Q: What does r2SCAN+rVV10 give for the YF₃(010)/Mg(0001) interface?
A: The interlayer distance at the interface is 2.21 Å.

Task: estimate the r2SCAN+rVV10 result for Zr(0001) on Ti-ended Ti5Si3(0001) (Mn5Si3 structure).
Answer: interlayer distance at the interface 1.53 Å

Q: What does r2SCAN+rVV10 give for the MgGa₂O₄(001)/Tl(0001) interface?
A: The interlayer distance at the interface is 2.94 Å.

Task: estimate the r2SCAN+rVV10 result for In(101) on Li3PO4(110) (lithiophosphate structure).
Answer: interlayer distance at the interface 2.70 Å

Task: estimate the r2SCAN+rVV10 result for the PbF₂(111)/CuZn(110) interface.
Answer: interlayer distance at the interface 2.04 Å

Task: estimate the r2SCAN+rVV10 result for Tl(0001) on LaGaO3(010) (orthorhombic perovskite structure).
Answer: interlayer distance at the interface 1.93 Å

Task: estimate the r2SCAN+rVV10 result for Au(001) on SiC(10−10) (4H structure).
Answer: interlayer distance at the interface 1.79 Å

Task: estimate the r2SCAN+rVV10 result for the Y₂SiO₅(001)/CuPd(110) interface.
Answer: interlayer distance at the interface 2.15 Å

Q: What does r2SCAN+rVV10 give for the YF₃(001)/Cr(110) interface?
A: The interlayer distance at the interface is 1.57 Å.

Task: estimate the r2SCAN+rVV10 result for the MgO(001)/Ca(001) interface.
Answer: interlayer distance at the interface 2.87 Å

Q: What does r2SCAN+rVV10 give for the BeAl₂O₄(100)/Cd(0001) interface?
A: The interlayer distance at the interface is 2.07 Å.

Task: estimate the r2SCAN+rVV10 result for the WO₃(010)/TiAl(101) interface.
Answer: interlayer distance at the interface 0.82 Å

Task: estimate the r2SCAN+rVV10 result for Sr(111) on LaScO3(001) (orthorhombic perovskite structure).
Answer: interlayer distance at the interface 1.89 Å

Task: estimate the r2SCAN+rVV10 result for Pt(111) on Ga2O3(11−20) (corundum structure).
Answer: interlayer distance at the interface 1.93 Å

Q: What does r2SCAN+rVV10 give for the LaScO₃(001)/Bi(0001) interface?
A: The interlayer distance at the interface is 2.68 Å.

Q: What does r2SCAN+rVV10 give for Bi(0001) on ZrSiO4(101) (zircon structure)?
A: The interlayer distance at the interface is 2.65 Å.